Computed values

According to r²SCAN with spin–orbit coupling, conduction-band electrons in Bi2Ca2Se5 (No. 164) (remark: The undoped crystal's own electrons and holes change the coefficient by 10 μV/K or more up to 10¹⁸ per cm³ at 600 K and up to 10¹⁹ at 900 K, and the second set's often at heavier doping and lower temperature too. Those values hang on the gap, and on giving electrons and holes the same relaxation time. r2SCAN usually makes a gap too narrow. HSE06 gives these bands a gap of 0.72 eV) has a Seebeck coefficient α for a doping density of 1e+18/cm³ at 900 K of -213 μV/K, a Seebeck coefficient α for a doping density of 1e+19/cm³ at 900 K of -320 μV/K and a Seebeck coefficient α for a doping density of 1e+20/cm³ at 900 K of -173 μV/K.

According to HSE06 with spin–orbit coupling, conduction-band electrons in YKGeS4 (No. 4) has a Seebeck coefficient α for a doping density of 1e+18/cm³ at 900 K of -716 μV/K, a Seebeck coefficient α for a doping density of 1e+19/cm³ at 900 K of -518 μV/K, a Seebeck coefficient α for a doping density of 1e+20/cm³ at 900 K of -320 μV/K and a Seebeck coefficient α for a doping density of 1e+21/cm³ at 900 K of -126 μV/K.

At the r²SCAN with spin–orbit coupling level, conduction-band electrons in Janus SnSeS (remark: The undoped crystal's own electrons and holes change the coefficient by 10 μV/K or more up to 10¹⁸ per cm³ at 900 K, and the second set's often at heavier doping and lower temperature too. Those values hang on the gap, and on giving electrons and holes the same relaxation time. r2SCAN usually makes a gap too narrow. HSE06 gives these bands a gap of 1.48 eV) shows a Seebeck coefficient α for a doping density of 1e+18/cm³ at 900 K of -639 μV/K, a Seebeck coefficient α for a doping density of 1e+19/cm³ at 900 K of -487 μV/K, a Seebeck coefficient α for a doping density of 1e+20/cm³ at 900 K of -291 μV/K and a Seebeck coefficient α for a doping density of 1e+21/cm³ at 900 K of -114 μV/K.

According to r²SCAN with spin–orbit coupling, conduction-band electrons in BaHfAs2O8 (No. 12) has a Seebeck coefficient α for a doping density of 1e+18/cm³ at 900 K of -680 μV/K, a Seebeck coefficient α for a doping density of 1e+19/cm³ at 900 K of -482 μV/K, a Seebeck coefficient α for a doping density of 1e+20/cm³ at 900 K of -285 μV/K and a Seebeck coefficient α for a doping density of 1e+21/cm³ at 900 K of -100 μV/K.